Simulation summary

Q: What does HSE06 give for N-site Sb (Sb_N) (site 2 of 6) in monoclinic ordered In0.5Al0.5N (space group Cm) (substitution level 1/16)?
A: The calculated maximum gap around the Fermi energy is 0.297 eV and the calculated energy of the lowest unoccupied state relative to the highest occupied state is 0.297 eV.
Experiment gives In0.5Al0.5N (alloy, wurtzite, P63mc) an optical gap of 2.56 eV (film, sputtered on sapphire, degenerate n-type 10^20-10^21 cm-3, Burstein-Moss shifted).